Calculated properties

* gas-phase reaction InH2(CF3) → InH + CHF3: transition-state theory on r²SCAN-D4//PBE0-D3(BJ) (remark: not checked against measurements) log10 of the high-pressure-limit rate constant in s⁻¹ at 400 °C -1.4
* magnesium- and silicon-codoped wurtzite Al$_{0.67}$Sc$_{0.33}$N, with 2.08% and 2.08% of cation sites occupied, respectively, fully relaxed Al$_{30}$Sc$_{16}$SiMgN$_{48}$ supercell, one special quasi-random structure: r²SCAN+rVV10 mean Z* of Al normal to the c axis 2.64 e, mean Z*$_{zz}$ of Al (z ∥ c) 2.77 e, mean Z* of Sc normal to the c axis 2.98 e, mean Z*$_{zz}$ of Sc (z ∥ c) 3.24 e, mean Z* of Mg normal to the c axis 1.83 e, mean Z*$_{zz}$ of Mg (z ∥ c) 1.91 e
* decomposition of surface-bound BH$_{3}$ to surface-bound BH$_{2}$ and H on Ru(0001) with 11.8 coadsorbed F atoms per nm², periodic surface cell of 1.02 square nanometres: rev-vdW-DF2 (remark: this method missed its lab check on clean surfaces' barriers; the barrier may be too high, as the path starts above the reactants' lowest state) activation energy of the reverse reaction from the separately adsorbed products 0.93 eV
* sphalerite zinc telluride, tellurium vacancy defect paired with hydrogen in an interstitial position (Vac$_\text{Te}$–H$_\text{i}$), charge +1, C2v symmetry, local vibrational mode: the highest of 4 found about its light atoms, an asymmetric Zn-H-Zn stretch: DFT (r2SCAN) (remark: rough, as the stretch pulls hard on its neighbours) harmonic vibrational frequency 1088 cm^-1, ω$_{harm}$ (64-site cell, 1 k-point) 1079 cm^-1, wavenumber ν̃ in the harmonic approximation for ²H on the defect's H site 771 cm^-1
* Ga$_{2}$O$_{3}$ in the amorphous state, O atom (bonded to 3 Ga; 3.64 Å from the defect) at interstitial H (charge -1; as H on metal; nearest metals Ga at 1.5 Å, Ga at 2.4 Å, Ga at 3.1 Å, Ga at 3.2 Å and Ga at 3.3 Å): DFT (r2SCAN) (remark: not checked against measurements; a learned potential made the glass; usually not the lowest form at this charge; without the cell's charged background, about 0.2 eV higher per unit of positive charge; with the core hole its sign may differ) initial-state chemical shift of the O 1s binding energy from its mean in the defect-free film -0.07 eV, change in the atom's initial-state O 1s binding energy on introducing the defect -0.13 eV
* 4H-SiC (P63mc), Mg on Si's site next to Si on C's site, on the quasi-cubic site of C and the quasi-cubic site of Si, net spin 2 μB at charge +2 and 1 μB at charge +1, in a metastable form at charge +1: hybrid DFT (HSE06) (remark: one charge is never the lowest (negative U); it has rearranged away from the named sites; such energies were too low in their lab check) vertical photoluminescence energy for electron capture at charge +2 0.80 eV, Franck-Condon photoionization energy for electron release from charge +1 1.51 eV, vertical emission energy for radiative capture of a hole by the defect in charge state +1 1.63 eV, vertical photoionisation energy for hole release from charge state +2 2.34 eV
* gaseous SbCl2(OiPr)⁻, doublet, anion of: dichloro(isopropoxo)antimony: ωB97X-D3(BJ) Sb partial atomic charge (Hirshfeld) 0.26 e, per-atom Cl Hirshfeld charge -0.46 e, Hirshfeld charge on the isopropoxide ligand -0.33 e, Hirshfeld spin population on the Sb atom 0.82, Hirshfeld spin population on each Cl atom 0.05, Hirshfeld spin population on the isopropoxide ligand 0.07
* HI_ad on the Si termination of tetragonal MoSi$_{2}$(112) already bearing I adatoms at an areal density of 6.5 nm⁻², periodic surface cell of 1.24 square nanometres: r²SCAN+rVV10//rev-vdW-DF2 (remark: the same calculation in rev-vdW-DF2 missed its lab check on clean surfaces; the surface itself rearranges; the layer has a lower arrangement that the search missed) E$_{ad}$ (negative = bound) -0.31 eV
* reaction Co(tmeda)(C2H4)* → Co(tmeda)* + C2H4* on Co(0001), tmeda: tetramethylethylenediamine: RPBE//rev-vdW-DF2 (remark: this method puts whole depositions too far uphill) ΔE$_{rxn}$ (species adsorbed separately) -0.72 eV
* N in fcc Rh: grain-boundary diffusion, Σ9 (221)[1-10] symmetric tilt: DFT-PBEsol (remark: the same calculation in r2SCAN missed its lab check) activation enthalpy of diffusion in the [1-10] direction, including any defect formation enthalpy 0.65 eV, activation enthalpy of diffusion in the [11-4] direction, including any defect formation enthalpy 1.74 eV, minimum activation energy over directions, referenced to bulk diffusion -0.75 eV, difference between grain-boundary and bulk activation energies plus segregation energy (lowest-barrier direction) -1.84 eV
* amorphous SiOₓ with x = 1.5 (modelled as Si44O66), reaction Si-O + NH3 → Si-NH2 + H-O of one molecule with one Si-O bond, at one 1.61 Å bond picked as typical, with the attacked Si bonded to 4 O, and the leaving O to 2 Si at an angle of 165° to the bond: transition-state theory on r²SCAN+rVV10 (remark: not checked against measurements; the glass is a bond-switching model; other bonds change too; no tunnelling or back reaction) log₁₀ of the pseudo-first-order rate constant per bond in s⁻¹, in equilibrium with gas at 1 bar and 400 °C -10.5, log₁₀ of the pseudo-first-order rate constant per bond in s⁻¹, in equilibrium with gas at 1 bar and 900 °C -3.8
* bare (0001) surface of α-Al$_{2}$O$_{3}$, band of the antisymmetric Si-C stretch of CH3 bonded to Si (mixed with the rock of CH3 bonded to Si; 2 modes per cell) at the reacting site after the step SiMe3(NMe2) → SiMe3* + NMe2*, slab model with a cell area of 1.4 nm²: DFT-PBEsol (remark: not checked against measurements; other bonds also changed, which the equation doesn't show; the product may have lower forms; rough, from few k-points) per-cell infrared absorption intensity summed over x and y in the surface plane 27 km/mol
* a-In-Ga-O (cation ratio In:Ga = 1:2), O atom (neighbours Ga at 1.84 Å (which has 4 O), Ga at 1.90 Å (5 O), Ga at 1.98 Å (5 O); 2.42 Å from the defect) at an O vacancy with two H 3.5 and 4.1 Å away (charge 0; as two H on metals; the missing O was bonded to 1 In and 2 Ga; the metals nearest to the vacant site are Ga at 2.0 Å, In at 2.0 Å, Ga at 2.3 Å, In at 3.0 Å and In at 3.5 Å): r²SCAN ΔSCF (remark: not checked against measurements; a learned potential made the glass) O 1s BE shift vs. mean O BE of the defect-free film -0.32 eV
* bare tantalum (110) substrate, band of the bend of CH bonded to two C and two Ta (mixed with the skeletal bend at CH bonded to two C and two Ta; the 9th highest in wavenumber of 9 such; one mode per cell) at the reacting site after the step RuCp2 → Ru(C5H5)* + C5H5*, slab model with a cell area of 1.2 nm²: r²SCAN+rVV10 (remark: such values missed their lab check in r2SCAN+rVV10; the product may have lower forms) harmonic frequency 725 cm^-1
* Ni(Me-amd)2 + H$_{2}$ thermal ALD process for Ni on Ni(111), doses: 10 Pa for 2 s then 100 Pa for 10 s, with 5 s purges, Me-amd: N,N'-dimethylacetamidinate: a mean-field microkinetic model on rev-vdW-DF2 (worse than guessing on published processes) (remark: this model missed its lab check; the model has no sink for the precursor's carbon, so any that stays limits growth; no sign that the precursor is stable; the precursor may go on decomposing, so the real window may end far lower; the film may be impure) atomic layer deposition window, upper temperature (scanned 50–400 °C) 400 °C
* monoclinic HfO2 (P21/c), W on Hf's site, charge +2: HSE06 (partly with r²SCAN force constants) + T-matrix (remark: not checked against measurements; the defect's scattering is probably a little low; a charged defect's resonance can depend on the cell's size; the change in the bonds probably reaches beyond the atoms calculated; the host's anharmonic force constants fit less well than usual) lowest resonance frequency in phonon scattering from the phase shifts, including broad resonances 8.0 THz
* BP (F-43m) with a substitutional beryllium concentration of 1.3×10²¹ cm⁻³ (3.12% of the boron sublattice), neutral dopants in a periodic supercell, undoped r2SCAN lattice parameters, without SOC: LAK on r²SCAN geometries (remark: the same calculation in HSE06 missed its lab check) optical hole mass with E$_{F}$ shifted rigidly in the undoped host bands to give the same hole count 0.419 mₑ, unscreened ħω_p (undoped host, rigid bands, same hole concentration) 2.10 eV
* InGaZnO$_{4}$ (amorphous, low density, 5.53 g/cm³), O atom (neighbours Ga at 1.83 Å (which has 5 O), Zn at 1.96 Å (4 O), Zn at 2.03 Å (4 O), Zn at 2.23 Å (4 O)), defect-free, melt-quenched sample 5, broadened by 1 eV, energy scale aligned to the experimental peak of ZnO: r²SCAN with half a core hole (remark: such values missed their lab check; a learned potential made the glass) O K-edge onset energy (σ = 0.25 Mb) 532.41 eV, O K-edge absorption centroid position in the 528–548 eV window 539.02 eV, O K-edge NEXAFS peak energy (sole peak) 538.3 eV
* surface reaction ScI$_{3}$(ads) → ScI$_{2}$(ads) + I(ads) on Al/Sc-terminated Al$_{3}$Sc(111) initially covered with CH$_{3}$ at 8.6 per nm², periodic surface cell of 1.16 square nanometres: r²SCAN+rVV10//rev-vdW-DF2 (remark: the same calculation in rev-vdW-DF2 missed its lab check on clean surfaces' barriers) intrinsic activation energy of the surface step, from the adsorbed reactant 1.64 eV, transition-state energy relative to the gas-phase reactant 0.09 eV
* gaseous dmae, name: 2-dimethylaminoethoxyl radical: G0W0@ωB97X-D3(BJ)//ωB97X-D3(BJ) (remark: not checked against measurements) binding energy of occupied level 1, counted from the highest, with levels of like energy grouped 8.6 eV, binding energy of occupied level 2, counted from the highest, with levels of like energy grouped 8.8 eV, binding energy of occupied level 3, counted from the highest, with levels of like energy grouped 9.8 eV, binding energy of occupied level 4, counted from the highest, with levels of like energy grouped 10.4 eV, binding energy of occupied level 5, counted from the highest, with levels of like energy grouped 11.5 eV, binding energy of occupied level 6, counted from the highest, with levels of like energy grouped 13.2 eV
* monoclinic zirconium dioxide (P2$_{1}$/c, No. 14), niobium replacing zirconium paired with an oxygen vacancy defect (Nb$_\text{Zr}$–Vac$_\text{O}$), +2 charge state, spin-1/2, at the O site with 3 Zr neighbors at an average distance of 2.09 Å, near-C1 symmetry: DD-PBE0 on HSE06 geometries sum of Nb atomic spin populations 0.68 electrons, sum of O atomic spin populations 0.23 electrons, sum of Zr atomic spin populations 0.10 electrons
* the gas-phase oxidative addition CoH(PF3)3 + CH4 → CoH2(CH3)(PF3)3: ωB97M-V//ωB97X-D3(BJ) (remark: this method missed its lab check on activation energies) enthalpy barrier at 298 K with respect to the free reactants on the singlet potential energy surface 36.9 kJ/mol
* reaction Me-amd* → CH3CNCH3* + CH3N* on Co/Si-terminated CoSi2(110), Me-amd: N,N'-dimethylacetamidinate: harmonic transition-state theory on RPBE//rev-vdW-DF2 log10 of the forward rate constant in s⁻¹ at 200 °C 2.2, log10 of the forward rate constant in s⁻¹ at 300 °C 4.0, log10 of the forward rate constant in s⁻¹ at 400 °C 5.2, log10 of the backward rate constant in site⁻¹ s⁻¹ at 300 °C and unit coverages -3.3
* a-In-Ga-O (cation ratio In:Ga = 3:1), O atom (bonded to 3 In and 1 Ga; 2.90 Å from the defect) at an O vacancy holding two H (charge 0; as two H on metals; the missing O was bonded to 4 In; nearest metals In at 2.2 Å, In at 2.2 Å, In at 2.2 Å, In at 2.4 Å and In at 3.7 Å): DFT (r2SCAN) (remark: not checked against measurements; a learned potential made the glass; with the core hole its sign may differ) initial-state chemical shift of the O 1s binding energy from its mean in the defect-free film 0.16 eV, change in the atom's initial-state O 1s binding energy on introducing the defect -0.07 eV
* 1,1,2,3,4,4-hexafluorobuta-1,3-diene on clean aluminum (111), coverage 0.91 per nm², reacted: split into 2 × F (on Al) and C4F4 (on Al), 2 C-F bonds opened: vdW-DF2 (remark: the same calculation in r2SCAN+rVV10 missed its lab check; the product may have another structure in this method; other products may be lower) reactive adsorption energy from the gas (negative if exothermic) -5.83 eV
* TiO$_{2}$:Ga,P (rutile, 1 Ga_Ti + 1 P_Ti in 16 f.u.), lowest-energy configuration in the search, zero-stress geometry, symmetry P1, a ≤ b along the parent rutile axes: DFT-PBEsol (remark: the same calculation in PBEsol on the r2SCAN+rVV10 structure missed its lab check; the rutile cell can't hold a distortion that may lower it) high-frequency dielectric constant along a 6.30, optical dielectric constant along the b axis 6.36, optical dielectric constant along the c axis 7.61
* additional Ar atom in a-Ta$_{4}$N$_{5}$, in one cell, at the most stable site, with nearby atoms Ta 2.57, N 2.67, N 2.90, N 2.92, N 2.93, Ta 2.94, Ta 3.15, Ta 3.21, Ta 3.23 Å away, without zero-point energy: RPBE on rescaled r²SCAN geometries (remark: not checked against measurements; a most stable site has a host atom moved to another place, and a lower one may have been missed; a learned potential made the glass) insertion energy at the most favourable site per atom, with respect to Ar gas 3.13 eV
* Si(100)-(2×1) with one OH and one H coadsorbed on each dimer in a non-alternating arrangement along the row, C atom (in C10H10Ni; bonded to H and 2 C, and to Si of the surface; one of 2 alike) of reacted NiCp2 (inserted into a surface Si-Si bond), adsorbed at an areal density of 0.85/nm²: r²SCAN ΔSCF on r²SCAN+rVV10 geometries (remark: its lab check passed, but had no case like this; the surface is metastable, as it has a lower form; other products may be lower) C 1s core ionization energy (relative to the vacuum level of the surface with no adsorbate, calibrated using one experimental peak) 288.68 eV
* H-covered diamond(110), neutral As atom on C's site, 1.07 nm² cell: r²SCAN+rVV10 (remark: a carrier lies partly on the slab's underside) d̄(As–host), top layer, without the site's H 1.91 Å
* hydroxylated hexagonal-phase La$_{2}$O$_{3}$ (0001) (OH coverage = 10.0 nm⁻²), reaction O-H* + ZnEt2 → O-ZnEt* + C2H6 (first ligand exchange), 1.20 nm² simulation cell: transition-state theory on rev-vdW-DF2//r²SCAN+rVV10 (remark: r2SCAN+rVV10 missed its lab check on barriers) log10 of the surface reaction rate constant in s⁻¹, starting from the adsorbed state, at 100 °C 3.1, log10 of the surface reaction rate constant in s⁻¹, starting from the adsorbed state, at 200 °C 5.0, log10 of the surface reaction rate constant in s⁻¹, starting from the adsorbed state, at 300 °C 6.2, log10 of the surface reaction rate constant in s⁻¹, starting from the adsorbed state, at 400 °C 7.1
* α-cristobalite SiO2(101) with 4.9 single silanols per nm², band of the O-H stretch of weakly hydrogen-bonded OH bonded to Si (one mode per cell) at the reacting site before the step O-SiMe3* + GaMe3 → O-GaMe2* + SiMe4 (earlier: SiMe3(NMe2) binds at O-H and loses NMe2 as HNMe2), 1.6 nm² cell: DFT-PBEsol (remark: not checked against measurements; rough, from few k-points) per-cell infrared absorption intensity summed over x and y in the surface plane 420 km/mol
* clean GaN(10-10), etch step (*N)2(*NH)GaF → the surface without it + GaF(g) (GaF leaving; once the site has reacted with 1 HF), lateral cell size: 0.99 nm²: RPBE//r²SCAN+rVV10 (remark: not checked against measurements) ΔE$_{rxn}$ (to separated products) 4.87 eV, desorption energy of the gas-phase product 2.03 eV